DFT results

[r²SCAN+rVV10] HF adsorbed on a free monolayer of MoS2, with one top S in 16 missing, coverage 0.72 per nm², intact: surface deformation energy = 0.00 eV, ΔE_def of the adsorbate = 0.01 eV, adsorbate-surface interaction energy E_int at the adsorbed geometry = -0.24 eV, E_c^nl contribution to E_ads = -0.09 eV, adsorption-induced change in zero-point energy = 0.03 eV, ω_max of the adsorbate (harmonic) = 3755 cm⁻¹
[r2SCAN] Na₂HgPb (Cmcm), r2SCAN-relaxed structure, c < b < a: ballistic-limit conductance per cross-sectional area, current crossing the (001) plane = 0.167 ×10¹⁵ S/m², ballistic-limit conductance per cross-sectional area, current crossing the (100) plane = 0.0571 ×10¹⁵ S/m², ballistic-limit conductance per cross-sectional area, current crossing the (010) plane = 0.153 ×10¹⁵ S/m², ballistic-limit conductance per cross-sectional area, current crossing the (110) plane = 0.130 ×10¹⁵ S/m², ballistic-limit conductance per cross-sectional area, current crossing the (101) plane = 0.147 ×10¹⁵ S/m², ballistic-limit conductance per cross-sectional area, current crossing the (011) plane = 0.154 ×10¹⁵ S/m²
[r²SCAN ΔSCF on r²SCAN+rVV10 geometries] Si(100)-(2×1) with the dangling bond of every dimer atom saturated by one Cl, C atom (bonded to 2 H and 2 C; one of 2 alike) of intact adsorbed BuNH2, 0.85 nm⁻² coverage (remark: not checked against measurements): core-level C 1s binding-energy shift (relative to C bonded to 2 H and 2 C in gaseous BuNH2, 1.52 and 1.52 Å from its heavy neighbours) = 0.26 eV, initial-state part of the C 1s shift (relative to C bonded to 2 H and 2 C in gaseous BuNH2, 1.52 and 1.52 Å from its heavy neighbours) = 1.30 eV, final-state (screening) part of the C 1s shift (relative to C bonded to 2 H and 2 C in gaseous BuNH2, 1.52 and 1.52 Å from its heavy neighbours) = -1.04 eV
[r²SCAN+rVV10] β-Si₃N₄(0001) (NH₂: 6.0 nm⁻², NH: 6.0 nm⁻²), band of the Mo-N stretch of N bonded to Mo and Si (mixed with the twist of NH2 bonded to two Si; Si-N stretch of N bonded to Mo and Si; one mode per cell) at the reacting site before the step N-MoF5* + NH3 → N-MoF4(NH2)* + HF (earlier: MoF6 binds at N-H and loses F as HF; one surface proton had also moved), in-plane cell area of 1.5 nm²: mean bond length ⟨r⟩ of the stretching bonds = 1.768 Å, Cartesian IFC between the bonded atoms in the bond direction = 31.6 eV/Å², share of the assigned vibration in the band = 30 %
[CCSD(T)//PBE0-D3(BJ)] gas-phase reaction WMe6 + H2O → WMe5(OH) + CH4 (remark: not checked against measurements): enthalpy change of the reaction at 298 K = -137.8 kJ/mol
[harmonic transition-state theory on RPBE//rev-vdW-DF2] the reaction SiCl(CH3)3* → SiCl(CH3)2* + CH3* on Mo(110) (remark: the path may rise further; only an estimate, as no saddle converged; a reactant or product has no intact minimum; further bonds break past the saddle; the reactant is unbound in this method, so this means little): log10 of the forward rate constant in s⁻¹ at 200 °C = 3.6, log10 of the forward rate constant in s⁻¹ at 300 °C = 5.0, log10 of the forward rate constant in s⁻¹ at 400 °C = 6.0
[ωB97M-V//r²SCAN+rVV10] LaF₃(0001) surface, reaction LaBr* + F* + SiBr4(g) → LaBr2* + SiFBr3(g) at a top La atom (originally bonded to 9 F), surface area of 1.33 nm² per cell (remark: not checked against measurements): energy change on ligand uptake = -0.81 eV
[RPA+rSE@PBEsol//r²SCAN+rVV10] SiMe3(NMe2) adsorbed on amorphous SiO2 with 4.1 Si-CH3 per nm², coverage 0.69 per nm², intact (remark: not checked against measurements; one small patch, and a learned potential made the glass): binding energy to the surface (negative if bound) = -0.57 eV
[HSE06 on r²SCAN+rVV10 geometries] unsupported 6-cation-layer (001) slab cleaved from ferroelectric o-ZrO₂ (Pca21), polar axis ∥ c, O→N substitution on the (+) face and H⁺ added on the (−) face, 1 each per cell (27 Å²) (remark: not checked against measurements; sensitive to the arrangement of H; the k-mesh can miss a band edge): IE (positive polar face) = 8.10 eV, E_vac − E_VBM at the negative polar surface = 6.60 eV, electron affinity (positive polarization face) = 3.80 eV, χ (P⁻ surface) = 2.31 eV, theoretical VBM–CBM gap (counting any surface states) = 4.30 eV
[scalar-relativistic Hartree-Fock] isolated system of one neutral lutetium atom and one neutral iridium atom, lowest-lying state found, measured from the free-atom dissociation limit (remark: not checked against measurements): two-body interaction energy at 1 Å separation = 269.4 eV
[r2SCAN] interstitial N in a W(001)/orthorhombic Hf₀.₅Zr₀.₅O₂/W(001) stack, d = 1.5 Å from the electrode's outermost plane, interface 1, 7.5×10¹³ cm^-2 (remark: one site in one model; another form of the defect shifts it differently; only its sign was checked against measurements): change in the barrier to electrons at the gate electrode (positive when the effective work function goes up) = -0.09 eV
[rev-vdW-DF2] reaction Cu(acac)2* → Cu(acac)* + acac* on Al-terminated θ-CuAl2(001) precovered with 1.6 acac per nm², 1.83 nm² cell, acac: acetylacetonate (remark: the barrier may be far too high, as the path may not begin at the reactant's lowest pose; the saddle has no imaginary mode on a rigid slab; the surface itself rearranges): length of the breaking Cu-O bond in the transition state = 3.51 Å, Bader charge on the adsorbate in the transition state (net) = -3.38 e, zero-point energy contribution to the forward activation barrier = 0.03 eV
[rev-vdW-DF2//r²SCAN+rVV10] (2×1)-reconstructed Si₀.₅Ge₀.₅(100) surface with each dimer atom terminated by one hydrogen atom, etch step (*GeH)(*Si)2SiH + H2O(g) → (*GeH)(*Si)SiH(OH) + *SiH (H2O breaking the Si-Si back bond), Si site, nearest neighbors before the step: H 1.49 Å, Si 2.35 Å, Si 2.36 Å, Ge 2.46 Å, bond broken: 2.36 Å, cell area: 1.22 nm² (remark: r2SCAN+rVV10 missed its lab check on barriers; one random arrangement of the alloy): activation energy from the adsorbed state = 1.45 eV, E_TS (relative to separated reactants) = 1.23 eV, reverse activation barrier = 1.36 eV, effective activation energy E_a,eff (greatest rise from any state to any later state) = 1.45 eV
[transition-state theory on rev-vdW-DF2//r²SCAN+rVV10 (no better than guessing on published processes)] bare Cu(111) versus methylated amorphous SiO₂ (a model of SiOCH), with 2.8 Si-CH₃ and 1.4 OH per nm², initial uptake of dichlorobis(cyclopentadienyl)hafnium with no inhibitor, precursor pressure of 10 Pa (remark: this method missed its lab check on sticking probabilities; first steps on ideal surfaces, not a film's selectivity; one patch of a glass that a learned potential made; the limits are for a further step that takes 1 s or no time; the slab may have a lower form; this approach missed its lab check on selectivity; uptake on Cu(111) may be too high): lower bound on log10(r_uptake on Cu(111) / r_uptake on SiOCH) at 150 °C = -5.0, lower bound on log10(r_uptake on Cu(111) / r_uptake on SiOCH) at 250 °C = -5.2, lower bound on log10(r_uptake on Cu(111) / r_uptake on SiOCH) at 350 °C = -4.1, maximum log10 ratio of uptake rates, Cu(111) over SiOCH, at 150 °C (upper bound) = 1.9, maximum log10 ratio of uptake rates, Cu(111) over SiOCH, at 250 °C (upper bound) = 1.9, maximum log10 ratio of uptake rates, Cu(111) over SiOCH, at 350 °C (upper bound) = 1.8
[harmonic transition-state theory on r²SCAN+rVV10//rev-vdW-DF2] Langmuir–Hinshelwood step acac(a) + CH₃OH(a) → Hacac(a) + CH₃O(a) over Co(0001), Hacac: acetylacetone (enol), acac: acetylacetonate (remark: the same calculation in rev-vdW-DF2 missed its lab check on barriers): log₁₀(k_1/s⁻¹), forward step, per site with θ = 1 for each adsorbed reactant, T = 200 °C = 7.5, log₁₀(k_1/s⁻¹), forward step, per site with θ = 1 for each adsorbed reactant, T = 300 °C = 8.3, log₁₀(k_1/s⁻¹), forward step, per site with θ = 1 for each adsorbed reactant, T = 400 °C = 8.8, base-10 logarithm of the per-site reverse rate constant in s⁻¹ at 300 °C and unit coverages = 8.4
[PBEsol] tetragonal (P42/nmc) HfO2 with La on 6.25% of the cation sites and compensating vacancies on 1.56% of the O sites, clamped to the polar phase's (111) plane at 0% biaxial strain, in its own lowest orientation, one quasi-random Hf30La2O63 cell (remark: not checked against measurements; the tetragonal cell is distorted, and is tetragonal only on average): average ion-clamped dielectric constant ε_∞ = 5.11